First-principles data

Bi3SbS3Te3 (space group Cm), neutral S vacancy (next to 3 Sb), 30-atom cell, from the pure elements
functional: rVV10
formation enthalpy: 1.60 eV

Ca2 Ge1 In2 Sr1 (space group No. 63), neutral V_Ge, 36-atom cell, from the pure elements
functional: MACE-MPA-0 (machine-learned potential)
formation enthalpy: 1.74 eV

Au4Ag (space group I4/mmm), neutral Ag interstitial, 25-atom cell, Ag-rich
functional: MACE-MPA-0 (machine-learned potential)
formation enthalpy: 3.25 eV

Cs2 Li2 O4 Ti1 (space group No. 2), neutral V_Li (4-fold site), 36-atom cell, from the pure elements
functional: DFT-PBEsol
formation enthalpy: 4.28 eV

I3 Sb1 Zn3 (space group No. 6), neutral Zn_Sb, 28-atom cell, from the pure elements
functional: PET-OMat-S (machine-learned potential)
formation enthalpy: 1.83 eV

B4 Co2 Ti1 (space group No. 71), neutral V_Co, 35-atom cell, from the pure elements
functional: DFT-HSE06
remark: doubtful: it includes the strain energy of another functional's geometry
formation enthalpy: 2.27 eV

Ga1 In3 N6 Sc2 (space group No. 12), neutral V_N (next to 4 In and 2 Sc), 36-atom cell, from the pure elements
functional: DFT-PBEsol
formation enthalpy: 1.82 eV

Ga4 N1 P2 Sb1 (space group No. 25), neutral V_Sb, 32-atom cell, from the pure elements
functional: DFT-r2SCAN
formation enthalpy: 0.13 eV

B2 Ca3 Pt6 Si1 (space group No. 12), neutral V_Ca (16-fold site), 36-atom cell, from the pure elements
functional: DFT-HSE06
remark: doubtful: it includes the strain energy of another functional's geometry
formation enthalpy: 2.01 eV

Hf2 Sb3 Zr3 (space group No. 193), neutral H_i, 32-atom cell, from the pure elements
functional: DFT-HSE06
remark: doubtful: it includes the strain energy of another functional's geometry
formation enthalpy: -1.01 eV

In1 Pd2 Zr3 (space group No. 123), neutral Pd_In, 24-atom cell, from the pure elements
functional: AM05
remark: doubtful: it includes the strain energy of another functional's geometry
formation enthalpy: 0.25 eV

Ge3 N8 Zr3 (space group No. 44), neutral V_Ge (5-fold site), 28-atom cell, from the pure elements
functional: DFT-HSE06
remark: doubtful: it includes the strain energy of another functional's geometry
formation enthalpy: 3.00 eV

CaCu2Zn9 (space group P6/mmm), neutral Cu vacancy, 36-atom cell, from the pure elements
functional: DFT (LDA)
remark: doubtful: it includes the strain energy of another functional's geometry
formation enthalpy: 1.35 eV

Ga2 In1 Zr2 (space group No. 127), neutral V_Zr, 30-atom cell, from the pure elements
functional: DFT-PBEsol
formation enthalpy: 2.56 eV

Al1 Fe1 Mg1 O4 (space group No. 74), neutral Fe_Mg, 28-atom cell, from the pure elements
functional: DFT-r2SCAN
formation enthalpy: 3.41 eV

Zr4ZnO2 (space group P21/m), neutral Zr-on-Zn antisite, 28-atom cell, from the pure elements
functional: PET-OMat-S (machine-learned potential)
formation enthalpy: 2.09 eV